r²SCAN+rVV10 gives AuLaSrTe2Se (space group #63) a convex hull distance ΔE_hull of 73 meV/atom, a cohesive energy E_c of 4.50 eV per atom, a mass density of 7.01 g/cm³ and a formation energy with SOC of -1.542 eV per atom.
r²SCAN+U gives CuCrTaO6 (copper chromium tantalum oxide) (space group #102) a 300 K effective density of valence-band states N_V of 1.4e+20 per cm³, a VB1–VB2 splitting in the spin channel of the VBM of 0.00 eV and an absolute VBM↑–VBM↓ separation of 0.44 eV.
r2SCAN meta-GGA predicts that intermetallic CaLa3Ir8 (space group #160) has a N(E_F) of 0.82 per eV per atom.
r²SCAN+rVV10 predicts that Cs3TlU2Te6 (cesium thallium uranium telluride) (space group #12) has a Tl 6s partial density of states at the Fermi level per eV per Tl atom of 0.007, a Tl 6p partial density of states at the Fermi level per eV per Tl atom of 0.002, a U 6d partial density of states at the Fermi level per eV per U atom of 0.064, a U 5f partial density of states at the Fermi level per eV per U atom of 0.86, a Te 5s partial density of states at the Fermi level per eV per Te atom of 0.003 and a Te 5p partial density of states at the Fermi level per eV per Te atom of 0.050.
r2SCAN meta-GGA gives intermetallic PdPtZnIn (space group #216) a mean Bader basin volume V_Bader of Pd of 17.1 Å3, a mean Bader basin volume V_Bader of Pt of 20.6 Å3, a mean Bader basin volume V_Bader of Zn of 11.6 Å3 and a mean Bader basin volume V_Bader of In of 14.3 Å3.
r2SCAN meta-GGA gives Ta4Rh3 (space group P6/mmm) a perceptual lightness L* of 83, an a* value of 0.00, a colour coordinate b* of 1 and a chroma (C*_ab) of 1.
r²SCAN+rVV10 shifted to the HSE06 gap gives Cs5SiP3 (space group #62) a long-wavelength limit of the optical refractive index n_∞ of 2.43, an optical permittivity ε_opt of 5.89, a refractive index at 589 nm of 2.80, a long-wavelength birefringence of 0.341, a 589 nm birefringence of 0.626 and a photon energy at which the direct absorption coefficient reaches 1 μm⁻¹ of 1.81 eV.
r2SCAN meta-GGA gives SrSiO3 (space group P-1) a mean Bader basin volume V_Bader of Sr of 17.4 Å3, a mean Bader basin volume V_Bader of Si of 2.8 Å3 and a mean Bader basin volume V_Bader of O of 16.9 Å3.